First-principles data

wurtzite AlN with Y on 33.3% of the cation sites, stress-free, one quasi-random Al32Y16N48 cell, uniform polarization reversal through the layered hexagonal structure | r²SCAN+rVV10 | volume per cation at the transition state: 24.44 Å^3 | c/a (TS): 1.295 | calculated band gap E_g (at the transition state): 1.9 eV
layered hexagonal polymorph of Al₀.₆₇Sc₀.₃₃N (kept unbuckled) containing 2.08% magnesium in its cation sublattice and 2.08% oxygen in its anion sublattice, stress-free, Al₃₁Sc₁₆MgN₄₇O SQS supercell, one configuration | r²SCAN+rVV10 | unit-cell volume per cation site: 21.86 Å^3 | axial ratio: 1.248
tetragonal (P42/nmc) HfO2 with Be on 3.12% of the cation sites and compensating vacancies on 1.56% of the O sites, clamped to the polar phase's (111) plane at +2% biaxial strain, in its own lowest orientation, one quasi-random Hf31BeO63 cell | r²SCAN+rVV10 (remark: the tetragonal cell is distorted, and is tetragonal only on average) | unit-cell volume per cation site: 33.38 Å^3 | in-plane film stress, averaged over the two in-plane directions (tensile > 0): 2.9 GPa
Al₀.₆₇Sc₀.₃₃N (wurtzite), Ge content 18.8% of cation sites, compensating cation vacancies 6.25% of cation sites, stress-free, single Al₂₀Sc₁₆Ge₉N₄₈ special quasirandom structure, lowest-barrier path found without constraints for polarization reversal in 48 formula units | r²SCAN+rVV10 | volume per cation at the transition state: 23.39 Å^3 | c/a (TS): 1.483 | calculated band gap E_g (at the transition state): 2.7 eV
polar orthorhombic Hf₀.₅Zr₀.₅O₂ (space group 29) with cation-site Bi at 12.5% and compensating O vacancies on 3.12% of the O sublattice, stress-free, single Hf₁₄Zr₁₄Bi₄O₆₂ special quasirandom structure, lowest-barrier path found without constraints for polarization reversal in 32 formula units | r²SCAN+rVV10 | volume per cation at the transition state: 34.74 Å^3 | calculated band gap E_g (at the transition state): 3.0 eV
wurtzite AlN co-doped with Mg (16.7% of cation sites) and Zr (16.7% of cation sites), (0001) film, ε_xx = ε_yy = +3%, single SQS cell (Al₃₂Mg₈Zr₈N₄₈) | r²SCAN+rVV10 | unit-cell volume per cation site: 23.47 Å^3 | axial ratio: 1.454 | u_avg (wurtzite internal parameter): 0.4077 | in-plane film stress, averaged over the two in-plane directions (tensile > 0): 8.2 GPa
P21/c monoclinic phase of HfO₂ with In dopants at 6.25% of cation sites and charge-neutralizing O vacancies at 1.56% of sites, epitaxially strained to the (111) plane of the polar phase at -2% biaxial strain, in its own lowest-energy orientation, single Hf₃₀In₂O₆₃ SQS | r²SCAN+rVV10 (remark: the monoclinic phase is strongly distorted) | unit-cell volume per cation site: 34.24 Å^3 | in-plane film stress, averaged over the two in-plane directions (tensile > 0): -3.4 GPa
layered hexagonal phase of AlN with a lutetium cation fraction of 16.7%, constrained to stay flat, on a wurtzite-phase (0001) template at +2% epitaxial strain, single quasirandom Al₄₀Lu₈N₄₈ supercell | r²SCAN+rVV10 | unit-cell volume per cation site: 20.65 Å^3 | axial ratio: 1.362 | in-plane film stress, averaged over the two in-plane directions (tensile > 0): -16.2 GPa
wurtzite Al0.75Sc0.25N with Zr on 6.25% of the cation sites and compensating vacancies on 2.08% of the cation sites, (0001) film at -3% biaxial strain, one quasi-random Al32Sc12Zr3N48 cell | r²SCAN+rVV10 | unit-cell volume per cation site: 22.29 Å^3 | axial ratio: 1.604 | u_avg (wurtzite internal parameter): 0.3888 | in-plane film stress, averaged over the two in-plane directions (tensile > 0): -10.2 GPa
o-HfO₂ (Pca2₁, polar), coherent (nucleation-free) switching through Pbcm, oxygen shifting across the cation planes, (001) film, -3% biaxial strain | r²SCAN+rVV10 | volume per cation at the transition state: 31.62 Å^3 | calculated band gap E_g (at the transition state): 4.5 eV
non-polar orthorhombic ZrO₂ (space group Pbcn) co-doped with 12.5 cat.% In and 12.5 cat.% Ta, stress-free, Zr₂₄In₄Ta₄O₆₄ SQS supercell, one configuration | r²SCAN+rVV10 | unit-cell volume per cation site: 36.61 Å^3
layered hexagonal (held flat) Al0.75Sc0.25N with Zr on 12.5% of the cation sites and compensating vacancies on 4.17% of the cation sites, stress-free, one quasi-random Al28Sc12Zr6N48 cell | r²SCAN+rVV10 | unit-cell volume per cation site: 22.57 Å^3 | axial ratio: 1.261
wurtzite GaN with Er on 4.17% of the cation sites, stress-free, one quasi-random Ga46Er2N48 cell, lowest unconstrained path found for polarization reversal in 48 formula units | r²SCAN+rVV10 (remark: 4f levels left out) | volume per cation at the transition state: 23.67 Å^3 | c/a (TS): 1.652 | calculated band gap E_g (at the transition state): 2.2 eV
polar orthorhombic (Pca21) Hf0.5Zr0.5O2 with Si on 6.25% of the cation sites, (111) film at -2% biaxial strain, one quasi-random Hf15Zr15Si2O64 cell | r²SCAN+rVV10 | unit-cell volume per cation site: 32.76 Å^3 | mean anion polar displacement (fluorite reference): 0.220 Å | in-plane film stress, averaged over the two in-plane directions (tensile > 0): -6.6 GPa
tetragonal (P42/nmc) ZrO2 with La on 12.5% of the cation sites and compensating vacancies on 3.12% of the O sites, with the dopants filling adjacent cation planes in turn, normal to the polar phase's a axis, stress-free, Zr28La4O62 cell | r²SCAN+rVV10 (remark: the tetragonal cell is distorted, and is tetragonal only on average) | unit-cell volume per cation site: 34.94 Å^3
O-deficient antipolar orthorhombic (Pbca) ZrO₂ with 4.69% of the O sites vacant, uncompensated, variable-cell relaxation to zero stress, Zr₃₂O₆₁ supercell | r²SCAN+rVV10 | unit-cell volume per cation site: 33.46 Å^3
polar orthorhombic (Pca21) ZrO2 with Ni on 6.25% of the cation sites and compensating vacancies on 3.12% of the O sites, stress-free, one quasi-random Zr30Ni2O62 cell, uniform polarization reversal through the tetragonal structure | r²SCAN+rVV10 | volume per cation at the transition state: 33.72 Å^3 | calculated band gap E_g (at the transition state): 2.1 eV
Fe-substituted Pbca HfO₂ (antipolar orthorhombic), Fe/(all cations) = 12.5%, compensating O vacancy site fraction = 3.12%, stress-free, Hf₂₈Fe₄O₆₂ SQS supercell, one configuration | r²SCAN+rVV10 (remark: an electronic state is unsure) | unit-cell volume per cation site: 32.55 Å^3 | net spin magnetic moment of the simulation cell, parallel initial spins: 20 Bohr magnetons
wurtzite-type Al₀.₆₇Sc₀.₃₃N with lanthanum substituted on 16.7% of the cation sites, (0001) film, equibiaxial strain +2%, one SQS realization (Al₂₄Sc₁₆La₈N₄₈), lowest unconstrained path found for polarization switching in 48 f.u. | r²SCAN+rVV10 | volume per cation at the transition state: 26.62 Å^3 | c/a (TS): 1.452 | calculated band gap E_g (at the transition state): 2.5 eV
Si-doped polar orthorhombic ZrO₂ (Pca2₁) with Si on 6.25% of cation sites, epitaxially strained to the (111) plane of the polar phase at +1% biaxial strain, in its own lowest-energy orientation, single Zr₃₀Si₂O₆₄ SQS | r²SCAN+rVV10 (remark: the best-oriented polar phase is strongly distorted) | unit-cell volume per cation site: 34.07 Å^3 | in-plane film stress, averaged over the two in-plane directions (tensile > 0): 1.3 GPa
wurtzite AlN co-doped with Mg (16.7% of cation sites) and Zr (16.7% of cation sites), stress-free, single Al₃₂Mg₈Zr₈N₄₈ special quasirandom structure, lowest-barrier path found without constraints for polarization reversal in 48 formula units | r²SCAN+rVV10 | volume per cation at the transition state: 23.17 Å^3 | c/a (TS): 1.542 | calculated band gap E_g (at the transition state): 2.2 eV
wurtzite-type Al₀.₆₇Sc₀.₃₃N with boron substituted on 12.5% of the cation sites, stress-free, single Al₂₆Sc₁₆B₆N₄₈ special quasirandom structure, lowest-barrier path found without constraints for polarization reversal in 48 formula units | r²SCAN+rVV10 | volume per cation at the transition state: 22.32 Å^3 | c/a (TS): 1.495 | calculated band gap E_g (at the transition state): 2.8 eV
tetragonal polymorph of Hf₀.₅Zr₀.₅O₂ (P42/nmc) with titanium replacing 6.25% of the host cations, epitaxially strained to the (001) plane of the polar phase at -3% biaxial strain, in its own lowest-energy orientation, single Hf₁₅Zr₁₅Ti₂O₆₄ SQS | r²SCAN+rVV10 | unit-cell volume per cation site: 32.59 Å^3 | in-plane film stress, averaged over the two in-plane directions (tensile > 0): -9.8 GPa
wurtzite-type GaN with boron substituted on 4.17% of the cation sites, (0001) film, equibiaxial strain -2%, one SQS realization (Ga₄₆B₂N₄₈), lowest unconstrained path found for polarization switching in 48 f.u. | r²SCAN+rVV10 | volume per cation at the transition state: 21.89 Å^3 | c/a (TS): 1.717 | calculated band gap E_g (at the transition state): 2.6 eV